{"compound": "Ti6O2N", "space_group": "P-31m", "method": "DFT (r2SCAN)", "modulus of elasticity in shear [GPa]": 102, "Young's modulus [GPa]": 263, "ν": 0.28, "ρ [g/cm3]": 5.08, "incompressibility K [GPa]": 204, "universal anisotropy index A^U": 0.33}
{"compound": "Pd3Au2Al2", "space_group": "C2/m", "method": "DFT (r2SCAN)", "modulus of elasticity in shear [GPa]": 42.7, "Young's modulus [GPa]": 117, "ν": 0.37, "ρ [g/cm3]": 11.7, "incompressibility K [GPa]": 144, "universal anisotropy index A^U": 1.5}
{"compound": "CaLaB12", "space_group": "Fm-3m", "method": "DFT (r2SCAN)", "modulus of elasticity in shear [GPa]": 117, "Young's modulus [GPa]": 286, "ν": 0.22, "ρ [g/cm3]": 3.60, "incompressibility K [GPa]": 169, "universal anisotropy index A^U": 1.7}
{"compound": "In2MoSbO8", "space_group": "Cmmm", "method": "r2SCAN+U", "modulus of elasticity in shear [GPa]": 87.1, "Young's modulus [GPa]": 228, "ν": 0.31, "ρ [g/cm3]": 6.54, "incompressibility K [GPa]": 191, "universal anisotropy index A^U": 2.0}
{"compound": "Nb4Mo3Mn", "space_group": "P4/mmm", "method": "DFT (r2SCAN)", "modulus of elasticity in shear [GPa]": 68.7, "Young's modulus [GPa]": 184, "ν": 0.34, "ρ [g/cm3]": 9.04, "incompressibility K [GPa]": 186, "universal anisotropy index A^U": 0.86}
{"compound": "calcium ferrite-type MgAl2O4", "space_group": "Pnma", "observed": "bulk modulus 213 GPa (calcium ferrite type, pressure derivative fixed to 4); MgAl2O4 (cubic, Fd-3m): Poisson's ratio 0.268 (polycrystal, 293 K); MgAl2O4 (spinel, Fd-3m): shear modulus 108 GPa (single crystal, 298 K, Hill average from single-crystal elastic constants), Young's modulus 240 GPa (ceramic, sintered, about 5% porosity), density 3.578 g/cm³ (298 K)", "method": "DFT (r2SCAN)", "modulus of elasticity in shear [GPa]": 133, "Young's modulus [GPa]": 331, "ν": 0.24, "ρ [g/cm3]": 3.95, "incompressibility K [GPa]": 216, "universal anisotropy index A^U": 0.36}
{"compound": "Ag2IF·H2O", "space_group": "P21", "method": "r2SCAN+rVV10", "modulus of elasticity in shear [GPa]": 10.1, "Young's modulus [GPa]": 27.7, "ν": 0.37, "ρ [g/cm3]": 5.76, "incompressibility K [GPa]": 33.5, "universal anisotropy index A^U": 0.85}
{"compound": "Sr3Zr2O7", "space_group": "I4/mmm", "method": "DFT (r2SCAN)", "modulus of elasticity in shear [GPa]": 80.1, "Young's modulus [GPa]": 202, "ν": 0.26, "ρ [g/cm3]": 5.16, "incompressibility K [GPa]": 140, "universal anisotropy index A^U": 0.26}